{"compound": "Cs2TlInCl4", "space_group": "P2/m", "method": "HSE06 hybrid DFT", "theoretical band gap E_g [eV]": 3.80}
{"compound": "ordered Ti0.5Zr0.5B", "space_group": "Amm2", "system": "with the lattice vectors of TiTaB2", "method": "r²SCAN+rVV10", "near-Fermi-level density of states (DOS, window half-width ≈ 0.2 eV) [states/eV per atom]": 0.613, "mean Fermi velocity ⟨v_F⟩ [10⁵ m/s]": 3.545, "directionally averaged bare plasma frequency [eV]": 4.975, "mean ρ_0 × λ over crystal directions [10⁻¹⁶ Ω m²]": 9.014}
{"compound": "HfPd6Zn", "space_group": "P4/mmm", "system": "ε_biax = +1.5% in the (001) plane", "method": "HSE06 hybrid DFT", "frequency of the lowest Γ-point optical mode (negative values denote imaginary frequencies) [cm⁻¹]": 96.59}
{"compound": "Cu2SnGeTe4", "space_group": "I-42m", "method": "DFT (PBEsol)", "D_calc [g/cc]": 5.778, "mean NN distance [angstrom]": 2.615, "lattice parameter a [angstrom]": 6.153, "c-axis length [angstrom]": 12.58, "average distance from the Cu site to its 4 nearest neighbors [angstrom]": 2.534}
{"compound": "ScTiO", "space_group": "P4/nmm", "method": "PBEsol+DMFT", "largest persistent d-electron local moment in the paramagnet [Bohr magnetons]": 0.245, "largest equal-time local magnetic moment of any d shell [Bohr magnetons]": 1.649, "mass enhancement factor": 1.196}
{"compound": "Y3C2", "space_group": "C2/m", "method": "DFT (PBEsol)", "atomic volume [Å^3/atom]": 20.4}
{"compound": "Ti3S", "space_group": "R-3c", "method": "HSE06 hybrid DFT", "atomic volume [Å^3/atom]": 16.7}
{"compound": "RbNaMg2As2", "space_group": "P4mm", "method": "B1WC", "theoretical band gap E_g [eV]": 1.59}
{"compound": "ZrGaTl2", "space_group": "I4/mmm", "method": "PET-OMAD-S (machine-learned potential)", "remark": "without LO-TO splitting", "ω_max(Γ) [cm⁻¹]": 162}
{"compound": "Hg2SiSe2S2", "space_group": "P1", "method": "MACE-MPA-0 (machine-learned potential)", "arithmetic mean of the Voigt and Reuss shear moduli [GPa]": 16.04, "E_VRH [GPa]": 40.86, "highest Gamma-point phonon wavenumber of the calculated cell [cm⁻¹]": 452.7, "Hg2SiS4–Hg2SiSe4 mixing energy (I-4 endmembers as reference) [meV atom⁻¹]": 5.324, "VRH Poisson's ratio": 0.274, "longitudinal sound velocity v_l (polycrystalline) [km s⁻¹]": 2.953}
{"compound": "KTlH2Cl4", "space_group": "I422", "method": "r²SCAN+SOC", "formation energy per atom [eV/atom]": -1.14}
{"compound": "Rb2TlAsO4", "space_group": "Imm2", "method": "mBEEF", "atomic volume [Å^3/atom]": 21.3}
{"compound": "bismuth vanadium tetraoxide (BiVO4)", "space_group": "C2", "method": "HSE06 hybrid DFT", "theoretical minimum direct band gap [eV]": 4.463, "50th-percentile optical transition energy [eV]": 8.124}
{"compound": "PbCdSn2Te3Se", "space_group": "Pmmm", "method": "DFT (PBEsol)", "arithmetic mean of the Voigt and Reuss shear moduli [GPa]": 24.06, "E_VRH [GPa]": 62.16, "highest Gamma-point phonon wavenumber of the calculated cell [cm⁻¹]": 118.7, "VRH Poisson's ratio": 0.292, "longitudinal sound velocity v_l (polycrystalline) [km s⁻¹]": 3.378, "v_t (polycrystal) [km s⁻¹]": 1.831}
{"compound": "In7PAs6", "space_group": "R3m", "system": "+2% strain applied along the [11-20] axis", "method": "HISS", "theoretical minimum direct band gap [eV]": 0.798, "energy relative to the unstrained structure [meV atom⁻¹]": 3.113, "uniaxial stress (tension positive) [GPa]": 1.807}
{"compound": "ordered GaAs0.2Sb0.8", "space_group": "R3m", "method": "DFT-LDA", "near-Fermi-level density of states (DOS, window half-width ≈ 0.2 eV) [states/eV per atom]": 0.034}
{"compound": "Ca2MgSbAs", "space_group": "Cmc21", "method": "PET-OMat-S (machine-learned potential)", "remark": "without LO-TO splitting", "ω_max(Γ) [cm⁻¹]": 281}
{"compound": "Nb2CSi", "space_group": "Pmm2", "method": "rMS-RPBEl", "atomic volume [Å^3/atom]": 14.5}
{"compound": "SnGe7C4", "space_group": "P3m1", "system": "+1% uniaxial strain along [11-20], other dimensions held", "method": "r2SCAN meta-GGA", "remark": "without LO-TO splitting", "ω_max(Γ) [cm⁻¹]": 668}
{"compound": "YScIn2N4", "space_group": "C2/m", "system": "ε_biax = -1.2% in the (001) plane", "method": "r2SCAN meta-GGA", "lattice parameter a [angstrom]": 10.64, "cell parameter along the b axis [angstrom]": 3.296, "c-axis length [angstrom]": 5.845, "D_calc [g/cc]": 6.894, "mean NN distance [angstrom]": 2.284, "distance from indium to the closest atom in its first coordination shell [angstrom]": 2.280}
{"compound": "CsCl-type VRu", "method": "DFT (PBEsol)", "formation energy per atom [eV/atom]": -0.22}
{"compound": "NaIrSe2", "space_group": "R3m", "method": "PET-MAD-S 1.6 (machine-learned potential)", "arithmetic mean of the Voigt and Reuss shear moduli [GPa]": 24.02, "E_VRH [GPa]": 63.74, "elastic tensor component C11 [GPa]": 130.8, "elastic tensor component C12 [GPa]": 47.68, "elastic tensor component C13 [GPa]": 35.24, "elastic tensor component C33 [GPa]": 76.69}
{"compound": "Cu3Au-type PtNi3", "method": "BEEF-vdW", "net magnetization [Bohr magnetons per atom]": 0.62, "expt.": "saturation moment per atom = 0.415 μB (Cu3Au type, 0 K, ordered state)"}
{"compound": "Bi2S2Se", "space_group": "R-3m", "system": "+1.6% uniaxial strain along [1-100], other dimensions held", "method": "PET-OMat-S+D3(BJ) (machine-learned potential)", "frequency of the lowest Γ-point optical mode (negative values denote imaginary frequencies) [cm⁻¹]": 40.37}